Sr2As2O2Te2Se (C2/m) by PBEsol+D3(BJ) (remark: doubtful: it includes the strain energy of another functional's geometry) → mixing enthalpy with respect to C2/m Sr$_{2}$As$_{2}$O$_{2}$Te$_{3}$ and C2/m Sr$_{2}$As$_{2}$O$_{2}$Se$_{3}$ -13.79 meV per atom